DFT-PBEsol run on Sr2BiTaO6 in R-3 finished: ε∞ (isotropic average) = 5.508, static refractive index n(0) averaged over directions = 2.347, refractive index difference ne − no = -0.041